{"compound": "(H3O)Mn(HSO4)(O2)(SO4)·4H2O", "space_group": "P-1", "method": "r2SCAN+U+rVV10", "volume [Å³ per atom]": 9.3}
{"compound": "YPt4In2", "space_group": "I4/mmm", "method": "r²SCAN", "volume [Å³ per atom]": 18.7}
{"compound": "Nb3Ge5", "space_group": "I-42m, tetragonal", "method": "r²SCAN", "formation energy [eV per atom]": -0.31}
{"compound": "Ga2NbO5", "space_group": "Cc", "method": "r²SCAN", "formation energy [eV per atom]": -2.33}
{"compound": "TeS7", "space_group": "P2_1, monoclinic", "system": "carriers: holes", "method": "HSE06 with spin-orbit coupling where it matters, at 300 K", "density-of-states mass of the holes in HSE06 [mₑ]": 2.59}
{"compound": "HfO7N2", "space_group": "P-1, triclinic", "method": "r2SCAN+rVV10", "volume [Å³ per atom]": 11.7}
{"compound": "8H-SiC", "method": "r2SCANh", "formation energy [eV per atom]": -0.32, "expt.": "SiC (phase not stated): formation enthalpy -15 kcal/mol (298 K)"}
{"compound": "CrGe4", "space_group": "Cmmm, orthorhombic", "method": "r²SCAN", "formation energy [eV per atom]": 0.07}